DFT results

* a 2-atom Ta cluster on monolayer MoS2: r2SCAN+rVV10 (remark: this method missed its lab check; reactions weren't searched for, so a lower one may exist) energy of a surface-bond-breaking form relative to the ground-state intact form -4.10 eV
* reaction [VO(H3SiO4)(OH)(H2O)3]⁺ ⇌ [VO(H3SiO4)(OH)2] + 2 H2O + H⁺ in aqueous solution, ligand, in any protonation state: silicate: PBE0-D3(BJ)/SMD//B3LYP-D4 with 12 explicit outer waters (remark: the same calculation in ωB97M-V/SMD missed its lab check; the method's mean absolute error on like measurements is 2.2 log units) acid ionization constant (pK_a) at 25 °C -9.6
* gas-phase reaction Hf(NCO)4 → Hf(NCO)3 + NCO: r2SCAN-D4//PBE0-D3(BJ) (remark: not checked against measurements) bond dissociation enthalpy (BDE) at 298 K 517.4 kJ mol⁻¹
* adsorbate-free wurtzite ZnO(10-10), reaction ZnCl2(NMe3)* + NMe3(g) → ZnCl2(NMe3)2* at a top Zn atom (originally bonded to 3 O), 1.34 nm² slab cell: RPBE//r2SCAN+rVV10 (remark: not checked against measurements; a state may be metastable) ligand uptake energy (negative = exothermic) 0.46 eV
* TaSi2 (space group #180), Li-on-Si substitution: DFT (r2SCAN) (remark: not checked against measurements) E_sol(Li), μ_Li = E_bulk(Li), μ_Si = E_bulk(Si) 0.82 eV
* a-Si3N4 surface model with 4.3 NH2 sites and 4.3 NH sites per nm², etch step (*N)2(*NH)Si(NH2) + HF(g) + HF(g) → (*N)(*NH)SiF(NH2) + *NH + HF(g) (HF breaking the Si-N back bond (to *N), with a second HF as the proton's relay), at the Si atom initially coordinated to four N atoms at 1.71, 1.71, 1.81 and 1.85 Å, breaking the 1.81 Å bond, 1.16 nm² supercell: r2SCAN+rVV10 (remark: not checked against measurements; one patch of a glass that a learned potential made; one site of one small amorphous model; the surface is metastable, as it has a lower form) reaction energy from separated reactants to separated products at the most favorable site found -2.32 eV
* adsorbed H2 on the distorted bare c-TaN(100) surface, coverage 0.65 × 10¹⁴ cm⁻², molecular state: rev-vdW-DF2 (remark: the thin slab distorts; the surface is metastable, as it has a lower form) closest bonding distance of adsorbate H to surface Ta 2.22 angstrom
* SiH2N(CH3)2 adsorbed on Ni/Si-terminated NiSi(111): RPBE//rev-vdW-DF2 (remark: the same calculation in rev-vdW-DF2 missed its lab check) reaction energy of formation from gaseous CH4, NH3, SiH4 and H2 1.43 eV
* polar orthorhombic (Pca21) HfO2 with Gd on 3.12% of the cation sites and F on 1.56% of the anion sites, stress-free, one quasi-random Hf31GdO63F cell, uniform polarization reversal with oxygen crossing the cation planes, through Pbcm: r2SCAN+rVV10 (remark: this method missed its lab check; real films switch at far lower fields) intrinsic coercive field from the maximum slope of the switching path, forward 17.2 MV/cm, E_c,int from the path's maximum slope, backward direction 17.2 MV/cm
* densified amorphous SiO2, one Ar atom, at one cell's bottleneck, in a ring of 9 Si and 9 O atoms, centred 1.99 Å from the nearest atom of the undisturbed glass, closest contact Ar to O 2.54 Å: r2SCAN+rVV10 (remark: not checked against measurements; the glass is a bond-switching model) activation energy of permeability (peak of the lowest-barrier path across the glass, gas-phase reference) 2.20 eV, diffusion barrier (highest point on the lowest-barrier path through the glass, relative to the lowest-energy site) 2.17 eV, zero-point energy (ZPE) correction to the energy barrier for permeation 0.03 eV
* bond scission of adsorbed CH2CHCHCHO that gives CH2CHCHCO* and H* on iridium (211): harmonic transition-state theory on optB88-vdW//rev-vdW-DF2 (remark: the same calculation in rev-vdW-DF2 missed its lab check on barriers) log₁₀ of the forward rate constant k_f (s⁻¹) at 200 °C 6.0, log₁₀ of the forward rate constant k_f (s⁻¹) at 300 °C 7.2, log₁₀ of the forward rate constant k_f (s⁻¹) at 400 °C 8.1, lg(k_rev/s⁻¹) at 300 °C, site-normalised, unit coverages 5.8
* amorphous HfO2 with 6.7 OH/nm², reaction O-H* + Ru(EtCp)(NC4H4) → O-Ru(EtCp)* + pyrrole (Ru(EtCp)(NC4H4) = (ethylcyclopentadienyl)(pyrrolyl)ruthenium), 1.19 nm² supercell, gas pressure 10 Pa: transition-state theory on HSE06-D3(BJ)//r2SCAN+rVV10 (remark: r2SCAN+rVV10 missed its lab check on sticking probabilities; one patch of a glass that a learned potential made) log10 of the net rate per site in s⁻¹ at 150 °C, ignoring competing reactions -11.6, log10 of the net rate per site in s⁻¹ at 250 °C, ignoring competing reactions -6.3, log10 of the net rate per site in s⁻¹ at 350 °C, ignoring competing reactions -3.1, log10 of the net rate per site in s⁻¹ at 450 °C, ignoring competing reactions -1.6
* otherwise clean Ge(001)-2×1 in which the first atom's dimer partner is one Sb atom, reaction H* + H* → H2(g) (recombinative desorption) at neighbouring atoms of two dimers in one row (Ge-H and Ge-H), in-plane supercell area 2.56 nm²: rev-vdW-DF2//r2SCAN+rVV10 (remark: r2SCAN+rVV10 missed its lab check on barriers) forward activation energy 1.33 eV, reverse activation energy from the adsorbed products 0.50 eV
* polar orthorhombic (Pca21) Hf0.5Zr0.5O2 with Ce on 6.25% of the cation sites, stress-free, one quasi-random Hf15Zr15Ce2O64 cell, uniform polarization reversal with the polar and spacer layers swapping roles: r2SCAN+rVV10 (remark: not checked against measurements) energy difference between the reversed and initial states at fixed dopant positions -0.3 meV per formula unit, P_s along c (ΔP/2) 51.5 μC cm⁻²
* C (space group Fd-3m), Ru on C's site, in its lowest form at each charge: DD-r2SCAN algebraically smallest eigenvalue of P_ij, the elastic dipole tensor, in the +1 charge state with E_F at the valence-band edge (positive if the crystal expands) 34.0 eV, intermediate principal double-force moment of the defect (elastic dipole, positive = expansive), charge +1, Fermi level at the top of the valence band 34.0 eV, highest principal component of the elastic dipole tensor, P_max (charge state +1, Fermi level at the valence band maximum, positive for expansion of the host) 40.7 eV
* polar o-phase ZrO2 (Pca2_1) doped with La on 6.25% of cation sites, with 1.56% of the O sites vacant for charge compensation and a further 1.56% vacant uncompensated, fully relaxed (zero stress), one Zr30La2O62 SQS realization, single ferroelectric domain, Voigt axes 1 ∥ long lattice vector and 3 ∥ P counted from fluorite: hybrid DFT (HSE06) (remark: not checked against measurements) stiffness coefficient C44 83 GPa, stiffness coefficient C55 69 GPa, stiffness coefficient C66 102 GPa
* uncovered Ag(111) surface, reaction MoO2Cl2 → MoO2Cl* + Cl* (dissociative adsorption), in-plane supercell area 1.15 nm²: RPBE//r2SCAN+rVV10 (remark: r2SCAN+rVV10 missed its lab check on barriers; the saddle may be that of another motion) E_a from the start of the path 0.12 eV, ΔE_TS with reactants at infinite separation as reference 0.74 eV, ΔE‡_rev 0.03 eV, overall activation energy, largest rise from any state to a later one 0.80 eV
* Al3Zr (space group #139), W-on-Zr substitution, D0₂₃ structure: DFT (r2SCAN) (remark: not checked against measurements) relative formation energy of W (most stable site = 0) under extreme Al-rich conditions, at which a native defect forms at no energy cost 0.00 eV, relative formation energy of W (most stable site = 0) under extreme Zr-rich conditions, at which a native defect forms at no energy cost 1.16 eV, ΔE_f relative to the most stable W site (midpoint chemical potentials) 0.00 eV
* interstitial H near the Al2O3/GaN(0001) interface, in GaN, 5.1 Å from interface 2 on its N face (000-1) facing Al2O3, relaxed with 1 N bond(s) at charge +1 and 3 Ga bond(s) at charge -1: hybrid DFT (HSE06) (remark: one site in one model; one charge is only metastable; this method missed its lab check; includes rebonding) defect level above the GaN VBM for a change of charge from 0 to +1 with atoms frozen in the initial-state geometry 0.01 eV, reorganisation energy released in charge state +1 after vertical charge transition from 0 3.78 eV, offset ΔQ of the potential energy minima in the configuration coordinate diagram, +1/0 9.1 amu^½ Å
* SiClF2* → SiClF* + F* on the Si-terminated CoSi2(111) surface: harmonic transition-state theory on rev-vdW-DF2 (remark: this method missed its lab check on barriers) log₁₀ of the forward rate constant k_f (s⁻¹) at 200 °C 6.4, log₁₀ of the forward rate constant k_f (s⁻¹) at 300 °C 7.5, log₁₀ of the forward rate constant k_f (s⁻¹) at 400 °C 8.3, lg(k_rev/s⁻¹) at 300 °C, site-normalised, unit coverages 11.1
* gaseous MoCl(CO)⁻, quintet, anion of: carbonylchloromolybdenum: r2SCAN-D4//ωB97X-D3(BJ) (remark: the triplet is spin-contaminated, so the true gap may differ much) E(triplet) − E(quintet) 0.50 eV
* gas-phase ligand exchange Cu(acac)2 + SiH2Cl2 → CuH(acac) + SiHCl2OC(CH3)(CHC(CH3)(O)), acac: acetylacetonate: r2SCAN-D4//ωB97X-D3(BJ) (remark: not checked against measurements) enthalpy of reaction at 298 K 80.6 kJ mol⁻¹
* gaseous ZnEt(OH), name: ethyl(hydroxo)zinc: binary-encounter-Bethe (BEB) theory on Hartree-Fock orbitals with an ωB97M-V threshold (remark: not checked against measurements) electron-impact TICS at 100 eV 9.87 Å², electron-impact TICS at 200 eV 8.35 Å², electron-impact TICS at 500 eV 5.30 Å², electron-impact TICS at 1000 eV 3.35 Å²
* gas-phase dissociative ionization e⁻ + ZnCl(NEtMe) → Zn(NEtMe) + Cl⁺ + 2 e⁻: PBE0-D3(BJ)//ωB97X-D3(BJ) (remark: not checked against measurements) thermochemical threshold E_th(0 K) 17.55 eV